First-principles data

compound, case, method, remark, ground-state IAO charge of O [e]
amorphous Al2O3 on monolayer MoS2, O atom (bonded to 4 Al at 1.90 to 1.96 Å; 6.5 Å into the amorphous Al2O3 from the interface) in a stack, HSE06 on HSE06+D3(BJ) geometries, one small model of the interface, -0.85
amorphous InGaZnO4 capped with amorphous HfO2, O atom (bonded to 1 In at 2.10 Å and 2 Hf at 2.14 to 2.25 Å; 0.4 Å into the amorphous InGaZnO4 from the interface) in a stack, HSE06, one small model of the interface, -0.88